DFT results

| Formula | System | Theory | Remark | Bader partial charge on the reacting Mo atom in the transition-state structure [e] | Bader partial charge on the reacting C atom in the transition-state structure [e] | Bader partial charge on the reacting H atom in the transition-state structure [e] |
|---|---|---|---|---|---|---|
| bare Mo(110) | reaction Hf(NEtMe)4 → C12H31HfN4* + H* (by C-H scission; Hf(NEtMe)4 = tetrakis(ethylmethylamido)hafnium), 1.12 nm² cell | r2SCAN+rVV10 | crowded by its periodic images | 0.19 | 0.18 | -0.20 |